First-principles data

compound  system  method  remark  ¹⁷O QCC (C_Q) [MHz]
amorphous InGaZnO4 (cooled at 3 K/ps)  O atom (bonded to 1 In, 1 Ga and 1 Zn at 1.87 to 2.09 Å), defect-free, quenched sample 7  LAK on r2SCAN geometries  such values missed their lab check; a learned potential made the glass  4.09